| Compound | Case | Method | Remark | C_Q(⁶⁷Zn) [MHz] |
|---|---|---|---|---|
| a-InGaZnO4 (low density, 5.53 g/cc) | Zn atom (bonded to 4 O at 1.91 to 2.09 Å), defect-free, melt-quenched sample 2 | LAK on r2SCAN geometries | such values missed their lab check; a learned potential made the glass | 24.2 |